Simulation summary

Rb2NiBr5 (space group I4mm), (100) surface, 7.4 Å film by HISS -> total magnetic moment per atom 0.1 μB per atom
Fe3Co2Pt4(001) surface (space group C2/m, No. 12), 15.0 Å thick by DFT-PBEsol -> total magnetic moment per atom 1.5 μB per atom
CaEuPBr (space group P2/m, No. 10) by DFT-r2SCAN -> total magnetic moment per atom 1.7 μB per atom
FeB (space group Pnma, No. 62) by OFR2 -> total magnetic moment per atom 0.6 μB per atom; vs measured: saturation moment per atom = 0.56 μB (FeB type, bulk magnetic measurements)
TiCu2Ag6 (space group Immm) by DFT-HSE06 (remark: doubtful: the run may have ended in a false, metastable or unconverged electronic or spin state) -> total magnetic moment per atom 0.2 μB per atom
V2Cr2GaSe8 (space group Imm2, No. 44) by vdW-DF-C09 -> total magnetic moment per atom 0.7 μB per atom
Nb4CrN5(100) surface (space group I4/m, No. 87), 3.4 Å thick by DFT-HSE06 (remark: doubtful) -> total magnetic moment per atom 0.3 μB per atom
Mg2Cr2O7(110) surface (space group C2/m, No. 12), 9.9 Å thick by DFT-PBEsol -> total magnetic moment per atom 0.2 μB per atom
VCr2Mn (space group F-43m, No. 216) by WC (remark: doubtful) -> total magnetic moment per atom 0.0 μB per atom
TiPd3Zn2(101) surface (space group P4/mmm, No. 123), 11.0 Å thick by AM05 -> total magnetic moment per atom 0.1 μB per atom
VCo (space group Pm-3m, No. 221) by DFT-HSE06 -> total magnetic moment per atom 1.0 μB per atom
La2CrGa6(110) surface (space group Fm-3m, No. 225), 6.3 Å thick by DFT-HSE06 (remark: not the ground state) -> total magnetic moment per atom 0.5 μB per atom